Within sX-LDA, H2Mn2O3 (P-3m1) (remark: not the ground state) is found to have a theoretical band gap E<sub>g</sub> of 2.74 eV.
In experiments on Zn (P63/mmc), the band gap is 0 eV (a metal, no gap). Within HSE03, hcp Zn (P63/mmc) is found to have a theoretical band gap E<sub>g</sub> of 0.00 eV.
monoclinic tetrafluorobenzene (P2<sub>1</sub>/c, monoclinic) (at 6 GPa) was studied in DD-RSH-CAM, where its theoretical band gap E<sub>g</sub> equals 6.56 eV.
Within HISS, Co3Zn2B2 (Cmmm) (spins alternating (100) planes) (remark: doubtful: the cell isn't fully relaxed) is found to have a theoretical band gap E<sub>g</sub> of 0.00 eV.
CaPt2ZnGe (P4/nmm) (on the lattice of CaPt2ZnSi) was studied in r²SCAN, where its theoretical band gap E<sub>g</sub> equals 0.00 eV.
CrCu2 (I4/mmm) was studied in PBEsol+DMFT, where its theoretical band gap E<sub>g</sub> equals 0.00 eV.
cubic MgZnCo<sub>4</sub>S<sub>8</sub> (F-43m, cubic) (-2% biaxial strain in the (111) plane) was studied in GLLB-SC, where its theoretical band gap E<sub>g</sub> equals 1.05 eV.
tetragonal Pt<sub>5</sub>Ni<sub>4</sub>Co (P4/mmm, tetragonal) (+1.8% shear strain between [110] and [001]) was studied in GGA-PBEsol, where its theoretical band gap E<sub>g</sub> equals 0.00 eV.
orthorhombic InGa<sub>3</sub>Al<sub>2</sub>N<sub>6</sub> (C222, orthorhombic) (-1% biaxial strain in the (001) plane) was studied in HSE06, where its theoretical band gap E<sub>g</sub> equals 3.08 eV.
rhombohedral Fe<sub>3</sub>Cu<sub>2</sub> (R-3m, rhombohedral) was studied in HSE06 (remark: not the ground state), where its theoretical band gap E<sub>g</sub> equals 0.00 eV.
tetragonal RuCu<sub>3</sub>Ga<sub>5</sub> (I-4m2, tetragonal) (at 20 GPa) was studied in TPSS, where its theoretical band gap E<sub>g</sub> equals 0.00 eV.
Within vdW-DF3-opt1, orthorhombic CsAgZnSe<sub>2</sub> (Cmme, orthorhombic) (on the lattice of CsAuZnSe2) is found to have a theoretical band gap E<sub>g</sub> of 1.66 eV.
Within r²SCAN, tetragonal Mg<sub>3</sub>Au<sub>4</sub>Ga (P4/mmm, tetragonal) is found to have a theoretical band gap E<sub>g</sub> of 0.00 eV.
Within HSE06, orthorhombic Ca<sub>3</sub>LaSe<sub>4</sub> (Cmmm, orthorhombic) (on the lattice of Sr3LaSe4) is found to have a theoretical band gap E<sub>g</sub> of 0.00 eV.
Zr4NiGa (P4/mcc) was studied in HSE06, where its theoretical band gap E<sub>g</sub> equals 0.00 eV.
trigonal Ba<sub>2</sub>SrZr<sub>2</sub>PbO<sub>9</sub> (P-3m1, trigonal) was studied in HSEsol, where its theoretical band gap E<sub>g</sub> equals 4.61 eV.
Ti2CdI4 (C2/m) was studied in HSE06, where its theoretical band gap E<sub>g</sub> equals 0.32 eV.
Within HSE06, monoclinic Ag<sub>4</sub>SiGeSe<sub>2</sub>Te<sub>4</sub> (Cm, monoclinic) is found to have a theoretical band gap E<sub>g</sub> of 0.71 eV.
rhombohedral RbPrSe<sub>2</sub> (R-3m, rhombohedral) (at 2 GPa) was studied in HSE06, where its theoretical band gap E<sub>g</sub> equals 0.00 eV.
Within HSEsol, orthorhombic W<sub>2</sub>Ru<sub>5</sub>Ni (Amm2, orthorhombic) (-1% biaxial strain in the (001) plane) is found to have a theoretical band gap E<sub>g</sub> of 0.00 eV.
Within rVV10, CmPd3 (Pm-3m) (-1.5% uniaxial strain along [110]) is found to have a theoretical band gap E<sub>g</sub> of 0.00 eV.
Within LDA, orthorhombic MgCdCu<sub>2</sub>O<sub>4</sub> (Cmmm, orthorhombic) is found to have a theoretical band gap E<sub>g</sub> of 0.00 eV.
Within revPBE0, monoclinic BaSr<sub>2</sub>S<sub>3</sub> (C2/c, monoclinic) is found to have a theoretical band gap E<sub>g</sub> of 4.10 eV.
Within HSE06, orthorhombic Mg<sub>5</sub>TeSe<sub>4</sub> (Immm, orthorhombic) is found to have a theoretical band gap E<sub>g</sub> of 1.63 eV.